Simulation summary

* lanthanum and tantalum co-doped Hf0.5Zr0.5O2, antipolar orthorhombic phase (Pbca), at 6.25% and 6.25% of cation sites, respectively, coherent with the (001) plane of the polar phase at -2% biaxial strain, in its own most stable orientation, one SQS supercell (Hf14Zr14La2Ta2O64): r²SCAN+rVV10 (remark: not checked against measurements) total energy relative to the ferroelectric orthorhombic (Pca2_1) film -45.3 meV per formula unit
* amorphous HfO2 surface at a coverage of 6.7 OH per nm², Cl atom (in AlCl2; bonded to Al) of the adsorbed product of the step O-H* + AlCl3 → O-AlCl2* + HCl, θ = 0.84 nm⁻²: r²SCAN ΔSCF on r²SCAN+rVV10 geometries (remark: not checked against measurements; one small patch, and a learned potential made the glass; the product may have lower forms) Cl 2p3/2 binding energy shift relative to Cl bonded to Al in gas-phase AlCl3 -2.94 eV, Cl 2p3/2 CLS in the initial-state approximation, relative to Cl bonded to Al in isolated AlCl3 molecules -2.07 eV, Cl 2p3/2 BE shift due to final-state effects, referenced to Cl bound to Al in AlCl3 vapor -0.87 eV
* beta-Ga2O3 [C2/m], Ca on Ga's site next to a vacancy of Ga, on the Ga site with 4 O neighbours at a mean 1.84 Å and the Ga site with 6 O neighbours at a mean 2.00 Å, net spin 0 μB at charge -2 and 1 μB at charge -3, in a metastable form at charge -2: hybrid DFT (HSE06) (remark: one charge is never the lowest (negative U); may be a broken-symmetry spin state; the pair isn't bound at some charges; an unsure charge correction; such values missed their lab check) Franck–Condon energy E_FC in final charge state -2, from the ground-state geometry of initial charge state -3 1.07 eV, mean number of phonons emitted (Huang–Rhys factor) on relaxing in charge state -2 from the charge -3 geometry 26, effective phonon frequency ħΩ for charge state -2 in the -2/-3 configuration coordinate diagram 35 meV, Franck–Condon energy E_FC in final charge state -3, from the ground-state geometry of initial charge state -2 1.35 eV, mean number of phonons emitted (Huang–Rhys factor) on relaxing in charge state -3 from the charge -2 geometry 30, effective phonon frequency ħΩ for charge state -3 in the -2/-3 configuration coordinate diagram 40 meV
* amorphous indium-gallium oxide (1:1 In:Ga), O atom (bonded to 2 In and 1 Ga at 1.83 to 2.17 Å), sample 7, generated by quenching, no defect introduced: LAK on r²SCAN geometries (remark: such values missed their lab check; a learned potential made the glass; the sign means little, as η is near 1) NQCC C_Q for ¹⁷O 4.03 MHz
* α-cristobalite SiO2(101) at a hydroxyl coverage of 4.9 nm⁻² (one OH per silanol Si), reaction Mg-O-H* + SiMe3(NMe2) → Mg-O-SiMe3* + HNMe2 (next cycle's ligand exchange; following O-H* + MgCp2 → O-Mg(C5H5)* + CpH and then O-Mg(C5H5)* + H2O → O-Mg(OH)* + CpH; the grafted Mg is bonded to two O and one OH of the surface), 1.63 nm² supercell: HSE06-D3(BJ)//r²SCAN+rVV10 (remark: not checked against measurements; other bonds change too; the reference surface relaxed to a lower form; the starting fragment isn't quite the equation's) net energy change from isolated reactants to isolated products -0.73 eV, net energy change for adsorption plus surface reaction, starting from separated reactants and excluding product desorption -1.68 eV, E_des of the gas-phase product 0.95 eV
* I-terminated Ge(100)-(2×1) (one I per dimer atom), etch step (*Ge)2(*GeI)GeI + HI(g) → (*Ge)(*GeI)GeI2 + *GeH (HI breaking the Ge-Ge back bond), 1.28 nm² surface cell: transition-state theory on r²SCAN+rVV10 (remark: this method missed its lab check on barriers; a higher saddle may lie on the way; a lower path may exist) log10 of the reaction rate per free site in s⁻¹ from the gas phase at 1 Torr and 25 °C -34.5, log10 of the reaction rate per free site in s⁻¹ from the gas phase at 1 Torr and 250 °C -18.4, log10 of the reaction rate per free site in s⁻¹ from the gas phase at 1 Torr and 600 °C -9.7, log10 of the elementary-step rate constant in s⁻¹ from the adsorbed state at T = 25 °C -28.9, log10 of the elementary-step rate constant in s⁻¹ from the adsorbed state at T = 250 °C -11.5
* amorphous phase of In-Ga-Zn-O with 5:1:3 cation stoichiometry, In atom (bonded to 5 O; to 4 O without the defect; 3.30 Å from the defect) at an O vacancy (charge +2; the missing O was bonded to 2 In and 2 Zn; nearest metals Zn at 2.4 Å, In at 2.6 Å, Zn at 2.6 Å, In at 2.7 Å and In at 3.3 Å): LAK on r²SCAN geometries (remark: such values missed their lab check, which had only other elements; a learned potential made the glass; includes a lasting rearrangement of the glass) ¹¹⁵In NQCC (C_Q) 202 MHz
* aqueous SiF3-C(SiH3)3 + HF reaction (Si-C cleavage, SiC or SiCO cluster model), associative pathway, 3 additional explicit waters, etchant concentration 1 mol/L: PBE0-D3(BJ)/SMD//B3LYP-D4 (remark: this method missed its lab check) free energy of activation ΔG_act (25 °C, max. rise from reactants or any prior minimum) 133.4 kJ mol⁻¹, log10 of the reaction rate per bond in 1/s from the Eyring equation at 25 °C with 1 M etchant -10.6